* Y$_{2}$Pd$_{4}$CuSb$_{3}$ in P$\bar{4}$m2: r2SCAN ε″ (interband, 3 eV) 10, ε″ (interband, 5 eV) 6.6
* RaFeBr$_{4}$ in I4$_{1}$22: r2SCAN+U+rVV10 Fe spin moment magnitude (with SOC) 3.55 μ_B
* CsLiCdP$_{2}$O$_{7}$ in Pmc2$_{1}$: r2SCAN bulk modulus divided by modulus of rigidity 2.19, P-wave velocity V$_{P}$ 4.53 km s⁻¹, transverse speed of sound 2.41 km s⁻¹, mean sound speed 2.69 km s⁻¹, Debye temperature (Θ$_{D}$) 325 K, minimal lattice thermal conductivity (k$_{min}$) 0.86 W m⁻¹ K⁻¹
* BaWS$_{4}$ in P2$_{1}$/c: HSE06 calculated direct gap E$_{g}$^dir 2.56 eV, calculated electronic band gap E$_{g}$ with SOC included 2.55 eV, calculated minimum vertical band gap in the presence of SOC 2.55 eV
* Ti$_{5}$TaIr$_{6}$ in Immm: r2SCAN volume 15.0 Å³/atom
* KTl2VCl6 in R-3: r2SCAN+U+rVV10 Cl quadrupolar coupling magnitude 15.1 MHz, highest nuclear quadrupole resonance frequency of chlorine 7.88 MHz
* KB21H18 in C2: r2SCAN shifted to the HSE06 gap real part of the refractive index at 589 nm with the electric field 12° off the a axis 1.86, n$_{b}$(589 nm) 1.86, refractive index at 589 nm at 17° to the c axis 1.99
* MgPd$_{7}$As$_{2}$Te$_{2}$ in I4/mmm: r2SCAN bare plasma frequency ω$_{pl}$ 4.01 eV, Fermi velocity v$_{F}$ (rms) 5.14 ×10⁵ m/s, bulk resistivity × electron mean free path 17.2 ×10⁻¹⁶ Ω m², plasma frequency along the direction where it is lowest 2.90 eV, ω$_{p}$,max 4.47 eV, product of resistivity and electron mean free path along the most favourable axis 14.5 ×10⁻¹⁶ Ω m²
* MnPdS$_{4}$ in Imma: r2SCAN ΔE to next VB (same spin) 0.11 eV
* CaYCuAu in Amm2: r2SCAN DOS(E$_{F}$) 0.62 per eV per atom
* DyPtAs in P6$_{3}$/mmc: r2SCAN optical absorption per unit volume of a small spherical particle in water between 400 and 700 nm 15 μm²/μm³, optical absorption per unit volume of a small spherical particle in water between 700 and 1350 nm 5.8 μm²/μm³
* Sr$_{3}$Rh$_{4}$Sb$_{4}$ in I$\bar{4}$3m: r2SCAN saturation magnetic polarisation J$_{s}$ 0.082 T, spin polarization at E$_{F}$ 36 %
* Gd$_{5}$O$_{4}$(TeO$_{3}$)$_{2}$Cl$_{3}$ in C2/m: r2SCAN energy above hull (E$_{hull}$) 0.0 meV per atom, atomisation energy per atom 5.70 eV per atom, mass density 6.26 g/cm³, energy of formation including the spin-orbit interaction -2.845 eV per atom
* FrTiVF$_{6}$ in Imma: r2SCAN+U shifted to the HSE06 gap calculated energy difference ΔE (absorption onset minus band gap) 0.25 eV, photon energy hν at the 10 per micron onset of direct absorption 2.23 eV, direct optical absorption coefficient α at λ = 589 nm 4.7 per μm, ideal solar cell efficiency η (thickness L = 0.5 μm, direct absorption) 16.3 %
* C6H16Br4N2Pb in P21/c: r2SCAN shifted to the HSE06 gap+SOC calculated energy difference ΔE (absorption onset minus band gap) 0.00 eV, photon energy hν at the 10 per micron onset of direct absorption 3.53 eV, direct optical absorption coefficient α at λ = 589 nm 0.00 per μm, ideal solar cell efficiency η (thickness L = 0.5 μm, direct absorption) 10.8 %
* Pd$_{2}$AgSb$_{2}$ in C2/m: r2SCAN shear elastic modulus 25.3 GPa, elastic modulus 70.1 GPa, Poisson coefficient 0.39, mass density 9.19 g/cm³, bulk modulus B 100 GPa, universal anisotropy 0.70